Simulation summary

Q: What does r2SCAN on r2SCAN+rVV10 geometries give for a free-standing (-111) film of 6 cation layers cut from monoclinic (P21/c) Hf0.5Zr0.5O2 (Hf and Zr in alternate planes, with 2 H2O taken up on each face, doped with 1 Ge for Hf per 44 Å² cell, dopants in the second cation layer at the face with the higher vacuum level before doping) (remark: the same calculation in r2SCAN+rVV10 missed its lab check)?
A: The segregation energy of germanium relative to the middle of the film, negative if favourable is -0.132 eV per Ge.